Compound, Space group, Case, Method, Remark, Result
third intermediate in the aqueous cleavage of the Si-N bond of Si(SiH3)2(NH2)-NHSiH3 (a cluster model of silicon-rich nitride) by HF2⁻, -, "3 further explicit waters, etchant at 1 mol/L, associative path; at this point: adduct", B3LYP-D4/C-PCM, -, interatomic distance r(Si-N) for the bond to the departing group 2.035 Å
wurtzite GaN, P6₃mc, "As_N-V_N associate, total magnetic moment 0 μB for q = +1 and 1 μB for q = 0, metastable configuration at q = +1", DD-r²SCAN, -, "mass-weighted displacement ΔQ between charge states +1 and 0 3.16 amu^½ Å; largest atom displacement on changing charge state, +1/0 0.21 Å"
Re(0001) with 3.8 O/nm² on the terrace, -, "etch step *ReO2 + *O → ReO3(g) (the Re is an adatom, and takes O from the terrace), lateral cell area of 1.05 nm²", RPBE//r²SCAN+rVV10, not checked against measurements; a higher saddle may lie on the way; the open-shell product is less sure, "effective barrier including desorption, defined as the largest rise from any state to a later state 3.52 eV"
beta-Ga₂O₃, C2/m, "point defect K_Ga, charge state +1, total spin 3/2, Ga site with CN = 4 (avg. Ga–O 1.84 Å), point group ≈ C1", DD-PBE0 on HSE06 geometries, "a lower, rearranged state exists", net unpaired spin on all gallium atoms combined -0.06 electrons; net unpaired spin on all potassium atoms combined 0.05 electrons; net unpaired spin on all oxygen atoms combined 3.01 electrons
ordered GeSe₀.₇₅S₀.₂₅, P-1, "point defect I_S, atomically ordered alloy, each species in equilibrium with its pure elemental phase", rev-vdW-DF2 with HSE06 band edges, not converged with the cell's size; not checked against measurements, defect formation energy with EF halfway between the VBM and CBM 0.94 eV; ground-state defect charge for EF − EV = Eg/2 1 e
adsorbed Al monomer on Ag(111) stretched biaxially by 1.5%, -, -, r²SCAN+rVV10, -, "d(ad–Ag), shortest, most stable site 2.56 Å; height h at the preferred adsorption site, above the top atom of the clean surface 1.85 Å; Bader charge at the most stable site 0.81 e; adatom spin moment magnitude (Hirshfeld) at the preferred adsorption site 0.00 Bohr magnetons; E(hcp) − E(fcc) 0.022 eV"
tellurobismuthite (Bi₂Te₃), -, point defect Cd_Bi, r²SCAN+rVV10 with HSE06 band edges + a hydrogenic model with r²SCAN's band mass, "spin-orbit coupling matters here, and is left out; this method missed its lab check", acceptor ionization energy (-1/0) 0.00 eV; (-1/0) acceptor level below the conduction band 0.84 eV
a-In-Ga-O (cation ratio In:Ga = 2:1), -, "O atom (bonded to 2 In and 1 Ga; to 2 In and 2 Ga without the defect; 3.94 Å from the defect) at an O vacancy with one H 4.3 Å away (charge -1; as H on metal; the missing O was bonded to 2 In and 1 Ga; the metals nearest to the vacant site are In at 1.8 Å, In at 2.0 Å, In at 2.2 Å, In at 2.3 Å and In at 3.8 Å)", r2SCAN, "not checked against measurements; a learned potential made the glass; it may ionize in a larger cell; metals trap two of the electrons, and in HSE06 such forms are almost never as stable as charge +1; without the cell's charged background, about 0.2 eV higher per unit of positive charge; with the core hole its sign may differ", initial-state contribution to the O 1s binding energy shift from the average over O atoms in the defect-free film 0.03 eV; initial-state chemical shift of the O 1s XPS binding energy from the same atom's defect-free value -0.18 eV
a-In-Zn-O (cation ratio In:Zn = 1:2), -, "Zn atom (bonded to 3 O; to 4 O without the defect; 1.62 Å from the defect) at an O vacancy (charge 0; the missing O was bonded to 1 In and 2 Zn; nearest metals Zn at 1.6 Å, Zn at 1.6 Å, In at 1.9 Å, Zn at 3.3 Å and Zn at 3.4 Å)", r2SCAN, such values missed their lab check; a learned potential made the glass, ⁶⁷Zn quadrupolar coupling constant C_Q 29.8 MHz; η (EFG) 0.01
"reactant-side complex (gas-phase oxidative addition, Rh(CH₂CHCH₂)(CO) + HF → RhH(CH₂CHCH₂)F(CO))", -, spin multiplicity 1, ωB97M-V//ωB97X-D3(BJ), not checked against measurements, relative enthalpy ΔH at 298 K (isolated reactants taken as zero) -31.4 kJ mol⁻¹
amorphous In-Zn oxide (In:Zn = 1:5), -, "O atom (bonded to 1 In and 3 Zn; to 2 In and 2 Zn without the defect; 3.31 Å from the defect) at an O vacancy (charge 0; the missing O was bonded to 1 In and 3 Zn; nearest metals Zn at 1.7 Å, Zn at 1.9 Å, Zn at 2.0 Å, In at 2.6 Å and Zn at 3.1 Å)", r2SCAN, not checked against measurements; a learned potential made the glass; it may ionize in a larger cell; with the core hole its sign may differ, initial-state contribution to the O 1s binding energy shift from the average over O atoms in the defect-free film -0.70 eV; initial-state chemical shift of the O 1s XPS binding energy from the same atom's defect-free value -0.29 eV
Cl substituting for Co at the coincidence interface of Si-terminated CoSi2(111) with Si-terminated 3C-SiC(111), -, "one solute atom per 1.10 nm², matched at 9:13 surface cells, rotated by 13.9°, SiC strained by 1.5% and 1.5%", PBEsol, "not checked against measurements; an idealized interface, with no sites tried inside the SiC; a lower, rearranged form isn't counted", "E_seg at the most stable segregation site, relative to a substitutional site in bulk CoSi₂ (negative if bound) -0.71 eV"
Bi at an Ta site in a-Ta₄₀W₃₅Si₂₅, -, avg. over sites, PBEsol on r²SCAN geometries, not checked against measurements; a learned potential made the glass; only 2 sites gave a value, E_sub (vs. bulk Bi and bulk Ta) 3.14 eV
cubic InP, F-43m, "point defect Pt_In, spin state with total moment 2 μB for defect charge +1 and 3 μB for defect charge 0", HISS, the spin is unsure; this method missed its lab check, (0/+1) donor level above the valence band 0.30 eV; donor ionization energy (0/+1) 1.43 eV
electron-induced fragmentation of a free BCl₂(NiPr₂) molecule into BCl₂ + NiPr₂⁺ + 2e⁻ with the ion in a rearranged structure, -, -, r²SCAN-D4//ωB97X-D3(BJ), not checked against measurements, thermochemical onset at 0 K 9.53 eV
α-Al2O3, R-3c, "Mg on Al's site next to Y on Al's site, charge 0, spin 1/2, about C1 symmetry, nucleus: O with 4 Al at 1.86 to 1.99 Å, 2.55 Å from the atom with the most spin", HSE06, -, site-projected net spin of p character (PAW sphere) 0.041 electrons
bare Cu(100), -, "C atom (bonded to 3 H and Si; one of 2 alike) of intact adsorbed SiMe2(NMe2)2, coverage 0.99 per nm²", r²SCAN+rVV10, -, "shortest C–H bond 1.09 Å; longest C-H bond distance 1.10 Å; d_C-Si 1.85 Å; height along the surface normal, measured from the adsorbate-free slab's topmost heavy atom 3.2 Å"
the gas-phase ion-pair formation e⁻ + MnEt(CO)4 → MnEt(CO)3⁻ + CO⁺ + e⁻, -, -, ωB97M-V//ωB97X-D3(BJ), not checked against measurements; the double hybrid and the other functionals disagree, thermochemical onset at 0 K 14.22 eV
an α-In2Se3-type monolayer of GaInSe3 (Se-Ga-Se-In-Se from the bottom), -, "the polar form is the one with its fourfold metal below, uniform polarization reversal at fixed lattice, starting with the fourfold metal below and sixfold above, s is the path length over all atoms", r²SCAN+rVV10, not checked against measurements, energy relative to the initial state at s = 2.35 Å 305.3 meV per 5-atom cell; energy relative to the initial state at s = 2.73 Å 386.0 meV per 5-atom cell; energy relative to the initial state at s = 3.01 Å 438.6 meV per 5-atom cell; energy relative to the initial state at s = 3.46 Å 469.8 meV per 5-atom cell; energy relative to the initial state at s = 3.75 Å 470.5 meV per 5-atom cell; energy relative to the initial state at s = 4.13 Å 464.0 meV per 5-atom cell
"amorphous mixed oxide of indium, gallium and zinc in the atomic proportions 1:2:1", -, "Ga atom (neighbours O at 1.79, 1.80, 1.88 and 1.90 Å; nearest metal Ga at 3.12 Å; 2.42 Å from the defect) at interstitial H (charge +1; as a hydroxyl; nearest metals Ga at 2.4 Å, Ga at 2.5 Å, Zn at 2.9 Å, In at 3.1 Å and Ga at 3.2 Å)", LAK ΔSCF on r²SCAN geometries, "not checked against measurements; a learned potential made the glass; without the cell's charged background, about 0.2 eV higher per unit of positive charge", Ga 2p core-level binding energy shift relative to the Ga average in the defect-free film 0.33 eV
O vacancy with 2 added H atoms near the monoclinic HfO₂(001)/amorphous SiO₂ interface, -, d = 2.5 Å from interface 1 into m-HfO₂, HSE06, one site in one model; not checked against measurements, passivation reaction energy (negative if exothermic) exchanging atoms with H2 molecules (Fermi level at mid-gap of monoclinic HfO2) -1.20 eV
alpha-quartz SiO₂, -, "point defect Bᵢ, spin state with total moment 0 μB for defect charge +3 and 1 μB for defect charge +2", HISS, "one charge is never the lowest (negative U); an unsure charge correction; the carrier changes its orbital on the way; one vibration describes it poorly; from an extrapolated curve; such barriers missed their lab check, and real ones can be far lower", "nonradiative electron capture barrier in the Marcus approximation, charge state +3 before capture 0.06 eV; Marcus hole-capture barrier, q = +2 0.02 eV"
a-InGaZnO (In:Ga:Zn = 1:1:4) with one O atom replaced by Cl, -, -, HSE06, a learned potential made the glass; not checked against measurements; the sites that gave a value needn't be typical, "standard deviation over sites of the Fermi level, counted upwards from the conduction band minimum, at which the ion takes two electrons and parts into a neutral O vacancy and a distant ion (charge +1) 0.19 eV"
C diffusion along the Σ13 (431)[-111] STGB in bcc Mo, -, -, r2SCAN, this method missed its lab check, segregation energy relative to the most stable site in bulk Mo (negative = favourable) -1.77 eV